First-principles data

ε-TiH2 by RPBE -> density of states within about 0.4 eV of the Fermi level 0.426 states/eV per atom
Pt2HfSe2S3Te (Cm, #8) by PBE+D3(BJ) (remark: doubtful) -> density of states within about 0.4 eV of the Fermi level 0.193 states/eV per atom
NiSi2 (nickel silicide) (Fm-3m, #225), Cu_Ni defect, 25% Cu doping by r²SCAN -> density of states within about 0.4 eV of the Fermi level 0.302 states/eV per atom
Fe2CoNi intermetallic (P4/mmm, #123), Ni_Co (q = 0) defect, supercell size: 32 atoms by GGA-PBEsol -> density of states within about 0.4 eV of the Fermi level 1.128 states/eV per atom, spin polarisation near the Fermi level -70.10 %, net spin moment of the cell 61.1 μB, largest spin moment on one atom 2.673 μB